Calculated properties

[HSE06 hybrid DFT] YNi₄B [P6/mmm] (remark: not checked against measurements; this method has a lower state, which isn't used): (ρ₀λ)_a, constant mean free path = 28.8 ×10⁻¹⁶ Ω m², ρλ along the c axis at constant λ = 9.65 ×10⁻¹⁶ Ω m², directionally averaged resistivity–mean free path product, constant-λ approximation = 17.3 ×10⁻¹⁶ Ω m²